crystal; system; method; remark; result
amorphous indium zinc oxide with an atomic In:Zn ratio of 1:2; In atom (bonded to 6 O at 2.09 to 2.38 Å), pristine, quenched model 4; r²SCAN with semicore states; "such values missed their lab check, which had only other elements; a learned potential made the glass"; quadrupole coupling C_Q of ¹¹⁵In 235 MHz
β-ZrF₄(1̄11) surface; reaction Zr* + 4 F* + 2 HI(g) → Zr vacancy + ZrF2I2(g) + 2 HF(g) at a top Zr atom (originally bonded to 6 F), 1.80 nm^2 surface supercell; r²SCAN+rVV10; this method missed its lab check on which materials etch; overall reaction energy per atom removed 3.35 eV